Calculated properties

Q: What does rev-vdW-DF2//r²SCAN+rVV10 give for the etch step *RuOF + *F → RuOF2(g) (the Ru is an adatom, and takes F from the terrace) on Ru(0001) with a terrace F coverage of 1.0 nm⁻² (in-plane supercell area: 1.01 nm2) (remark: not checked against measurements)?
A: The E_TS − E_products(ads) is 0.27 eV.

Q: What does r²SCAN-D4//ωB97X-D3(BJ) give for gaseous Fe(NO)⁺ (triplet, cation of: nitrosyliron)?
A: The relative electronic energy of the quintet state (triplet = 0) is 0.75 eV.

Task: estimate the B2GP-PLYP-D3(BJ)//ωB97X-D3(BJ) result for the gas-phase dissociative electron attachment e⁻ + Si(NEtMe)(OMe)2 → Si(OMe)2 + NEtMe⁻ (remark: not checked against measurements).
Answer: E_th (thermochemical, 0 K) 1.37 eV

Task: estimate the rev-vdW-DF2 result for the reaction AlCpCl2* → AlCpCl* + Cl* on Al/Rh-terminated RhAl(110) (remark: this method puts whole depositions too far uphill).
Answer: reaction energy with each species adsorbed separately -0.06 eV

Task: estimate the HSE06 result for an Au(Zn) center in B4 ZnO (remark: spin-orbit coupling matters here, and is left out; less sure for a partly filled d or f shell; the host's gap may be too narrow).
Answer: transition level ε(+/0) measured from the VBM 0.61 eV, donor ionization energy (+/0) 1.93 eV, acceptor ionization energy (0/-) 1.53 eV and transition level ε(0/-) measured down from the CBM 1.01 eV
Experiment gives ZnO (P63mc) a defect level above the valence band of 450 meV (for Au, acceptor, on Zn site) and a defect level above the valence band of 0.45 eV (for Au, acceptor, photoluminescence).

Task: estimate the ωB97X-D3(BJ) result for gaseous Rh(C5Me5)(CO) (name: carbonyl(pentamethylcyclopentadienyl)rhodium) (remark: a ground state's spin is unsure).
Answer: Hirshfeld atomic charge of Rh 0.20 e, Hirshfeld charge on the pentamethylcyclopentadienyl ligand -0.03 e and Hirshfeld charge of the carbonyl ligand -0.16 e

Q: What does r2SCAN give for Hf₀.₅Zr₀.₅O₂ in the monoclinic P21/c phase with cation-site fractions of 3.12% Gd and 3.12% Sc and a compensating O-site vacancy fraction of 1.56% (zero pressure, one Hf₁₅Zr₁₅GdScO₆₃ SQS) (remark: not checked against measurements; 4f levels left out)?
A: The theoretical VBM–CBM gap (counting any defect levels) is 4.06 eV.

Q: What does harmonic transition-state theory on rev-vdW-DF2 give for the dissociation of adsorbed HCN into adsorbed CN and H on Si/Ti-terminated C54 TiSi₂(131) (a < b < c setting) (remark: this method missed its lab check on barriers; the surface itself rearranges)?
A: The log10 of the forward rate constant in s⁻¹ at 200 °C is 7.3, the log10 of the forward rate constant in s⁻¹ at 300 °C is 8.4 and the log10 of the forward rate constant in s⁻¹ at 400 °C is 9.2.

Q: What does r²SCAN+rVV10 give for the reaction O-H* + SiH3(NEt2) → O-SiH3* + HNEt2 (first ligand exchange) on amorphous SiO2 with 4.1 OH per nm² (1.45 nm² cell) (remark: one patch of a glass that a learned potential made)?
A: The zero-point correction to the activation barrier (from an intermediate) is 0.08 eV, the ZPE correction to the apparent activation barrier, measured from the separated reactants is 0.10 eV, the zero-point energy correction to the adsorption energy before reaction is -0.02 eV and the ZPE correction to the reaction energy, separated reactants → separated products is 0.01 eV.

Task: estimate the ωB97M-V//ωB97X-D3(BJ) result for the gas-phase dissociation Ru(NMe2)⁺ → Ru⁺ + NMe2 (remark: not checked against measurements; a ground state's spin is unsure; an atom's spin-orbit lowering may be too small).
Answer: dissociation energy at 0 K 2.46 eV

Q: What does harmonic transition-state theory on rev-vdW-DF2 give for the reaction Rh(EtCp)(CO)2* → Rh(cyclo[C(CHCH3)CHCHCHCH])(CO)2* + H* on Rh(111) (remark: this method missed its lab check on barriers; it probably has a faster way to split)?
A: The log10 of the forward rate constant in s⁻¹ at 200 °C is 8.9, the log10 of the forward rate constant in s⁻¹ at 300 °C is 9.6, the log10 of the forward rate constant in s⁻¹ at 400 °C is 10.1 and the log10 of the reaction probability per gas-surface collision at 300 °C is 0.0.

Task: estimate the r²SCAN+rVV10 result for acetone adsorbed on bare RuO2(110) (molecular adsorbate, areal density 0.85 nm⁻²) (remark: this method missed its lab check; the slab's magnetism is unchecked; the slab's magnetism is probably much exaggerated).
Answer: adsorption energy, defined as E(adsorbate/surface) − E(surface) − E(free adsorbate) -1.67 eV

Q: What does r²SCAN+rVV10 give for a slab model of the antipolar orthorhombic Pbca ZrO₂ (001) surface (free-standing, 6 cation layers) (bare slab, lateral cell dimensions optimized, areas based on the original cut, indices in the 10.1 × 5.3 × 5.1 Å basis) (remark: not checked against measurements)?
A: The lower principal in-plane strain from the bulk's lattice (positive if tensile) is -0.49 %, the higher principal in-plane strain from the bulk's lattice (positive if tensile) is -0.18 % and the energy gained by relaxing the in-plane lattice is 0.9 meV per cation.

Q: What does PBEsol on HSE06 geometries give for a Tcᵢ center in diamond cubic Si (charge 0, spin 1/2, about D2d symmetry, nucleus: Si with 4 Si at 2.36 Å, 5.93 Å from the atom with the most spin, mean of 8 alike) (remark: not a gapped ground state in this method; sensitive to the k-mesh)?
A: The atomic spin population (Voronoi partitioning) is 0.007 electrons.

Q: What does PBEsol give for Ir (Fm-3m, no. 225) (relaxed [100] tensile loading at a fixed hydrostatic pressure of −2 GPa, stress and strain measured from equilibrium at that pressure) (remark: past the first instability in r2SCAN)?
A: The true tensile stress at 12.5% strain is 43.9 GPa, the true tensile stress at 15% strain is 47.4 GPa, the true tensile stress at 17.5% strain is 49.7 GPa, the true tensile stress at 20% strain is 50.9 GPa, the true tensile stress at 22.5% strain is 51.4 GPa and the true tensile stress at 25% strain is 51.6 GPa.

Task: estimate the B3LYP-D4/C-PCM result for the second transition state in the aqueous oxidation of the Ge-Si bond of Ge(SiH3)(OH)2-SiH3 (a cluster model of SiGe) by HO2⁻ (6 further explicit waters, etchant at 1 mol/L, multistep oxidation; at this point: Ge-O forms, Ge-Si breaks, O-O breaks and H transfer).
Answer: Ge-Si bond distance (bond to the leaving group) 2.751 Å, imaginary frequency magnitude 179 cm^-1, forming Ge–O bond distance 2.700 Å and bond angle between the attacking and departing groups 37 deg

Task: estimate the HSE06//r²SCAN+rVV10 result for the reaction N(surface) + 3 HF(g) → 3 F(surface) + NH3(g) on F/NH-terminated β-Si₃N₄(0001) surface (6.0 F and 6.0 NH per nm²) after replacement of 2.0 N atoms per nm² with 3 F each (in-plane supercell area: 1.50 nm2) (remark: not checked against measurements; a rebuilt layer, which a real surface needn't reach).
Answer: mean ΔE_rxn from zero up to this coverage -2.26 eV and mean ΔE_rxn from 1.3 nm⁻² up to this coverage -2.95 eV

Task: estimate the ωB97M-V//r²SCAN+rVV10 result for the reaction Hf(OiPr)* + 3 Cl* → Hf vacancy + HfCl3(OiPr)(g) at a top Hf atom (originally bonded to 4 O and 3 Cl) on surface-chlorinated monoclinic HfO₂(-111) (Cl coverage: 9.2 atoms/nm²) (in-plane supercell area: 1.31 nm2) (remark: not checked against measurements; a state may be metastable; includes the strain of a crowded layer; may include a rearrangement of the surface).
Answer: desorption energy of the etching product 2.07 eV

Q: What does r²SCAN+rVV10 on r²SCAN geometries give for an added zinc atom in amorphous SiOₓ at x = 1.5 (net charge 0, mean of the cells) (remark: not checked against measurements; the glass is a bond-switching model)?
A: The ΔE‡ for 10 Å migration from the lowest-energy site is 1.26 eV.

Q: What does r2SCAN give for an interstitial Rb impurity in hydrogenated silicon nitride dielectric (amorphous SiN:H, [H] = 20 at.%) (net charge +1, mean of the cells) (remark: the glass is a bond-switching model; the guest binds to a flaw of the glass in some cells)?
A: The Bader charge of Rb in the initial state of the migration is 0.83 e, the M_tot (initial state of migration) is 0 μ_B, the nearest-neighbour distance of Rb in the initial state of migration is 2.58 Å and the strain energy of the amorphous host at the initial state of the hop is 0.54 eV.

Q: What does PBEsol give for diffusion of the Al self-interstitial along the Σ5 (310)[001] symmetric tilt grain boundary in θ-CuAl2 (remark: not checked against measurements; may depend on the cell's width)?
A: The diffusion barrier along [001] is 1.04 eV and the diffusion barrier along [1-30] is 1.39 eV.

Q: What does r2SCAN give for CaPt₂Ge₂ (calcium platinum germanide) (P4/nmm, no. 129) (remark: the lattice has imaginary phonons at 295 K in one or more functionals)?
A: The cell parameter a is 4.2995 Å and the cell length c is 10.157 Å.

Task: estimate the HSE06 ΔSCF on r²SCAN+rVV10 geometries result for an F atom (in C4F6; bonded to C; F-C 1.37 Å; one of 3 alike) of reacted hexafluorobutadiene (inserted into a surface Ge-Si bond) on dimerized (100) surface of Si₀.₅Ge₀.₅ with (2×1) periodicity and one hydrogen atom adsorbed on each dimer atom (adsorbed at an areal density of 0.82/nm²) (remark: not checked against measurements; one random arrangement of the alloy; other products may be lower).
Answer: F 1s core-level shift relative to F bonded to C in gas-phase C₄F₆ (heavy-atom neighbor at 1.31 Å) -3.49 eV

Q: What does optB88-vdW//rev-vdW-DF2 give for the (110) surface of CuAl intermetallic (C2/m, no. 12) (outer planes as cut: Al/Cu/Cu/Cu at depths of 0.0/0.2/0.6/1.0 Å, axes: 12.1 × 4.1 × 6.9 Å) (remark: not checked against measurements)?
A: The surface energy (at mid-range chemical potentials) is 1.50 J m⁻².